DFT results

(O2)_i in amorphous In–Ga–Zn–O (In:Ga:Zn = 1:2:1), at a site beside a void where it rests at charge 0 as a triplet O2 molecule, with O bonded to no metal, and O bonded to no metal by HISS (remark: a learned potential made the glass; not checked against measurements, and a related check on crystals missed; one site in one model; includes a lasting rearrangement of the glass) => Ec − ε(2-/0) 1.27 eV, Ec − ε(2-/-) 1.36 eV
a-InGaZnO4 at a low density of 5.53 g/cm³, O atom (bonded to 3 In and 1 Ga; 2.74 Å from the defect) at an O vacancy (charge 0; the missing O was bonded to 2 In, 1 Ga and 1 Zn; nearest metals Zn at 1.5 Å, Ga at 1.6 Å, In at 2.3 Å, In at 2.6 Å and Zn at 3.8 Å) by r2SCAN (remark: not checked against measurements; a learned potential made the glass; with the core hole its sign may differ) => initial-state oxygen 1s core-electron binding energy minus its mean value in the film without defects 0.14 eV, initial-state contribution to the O 1s binding energy shift, referenced to the same atom with no defect present 0.20 eV